compound & symmetry & system & method & result \\
\hline
BePbSSe & R3m & - & PBEsol & heat of formation -0.5 eV per atom \\
Zr3Au & P4/mmm & - & WC & density of states within about 0.2 eV of the Fermi energy 0.765 states/eV per atom; mean Fermi speed 2.849 10⁵ m/s; intraband plasma frequency ωp (isotropic average) 3.291 eV; unscreened plasma energy in the basal plane 3.507 eV; c-axis Drude plasma frequency 2.810 eV; bulk resistivity × MFP, directional mean 18.83 10⁻¹⁶ Ω m² \\
SnPtS3Se & C2/m & - & PBEsol & average volume per atom 23 Å3/atom \\
Hf2Ti2CN & Cmmm & - & r²SCAN & density of states within about 0.2 eV of the Fermi energy 0.481 states/eV per atom; intraband plasma frequency ωp (isotropic average) 3.848 eV; bulk resistivity × MFP, directional mean 14.17 10⁻¹⁶ Ω m² \\
Al5N2PAs2 & R3m & - & TASK & hole effective mass mh* harmonically averaged over directions 0.343 m0 \\
Cu2Al2SeSTe2 & C2 & - & PBEsol & heat of formation -0.5 eV per atom \\
InAl2GaBAs5 & Cm & +3% biaxial strain in the (001) plane & HSE06 & average volume per atom 23 Å3/atom \\
In3GaP3Sb & R3m & -3% [1-100] uniaxial strain & r²SCAN & strain energy Es 7.005 meV per atom; σ_uniaxial (tensile > 0) -2.781 GPa \\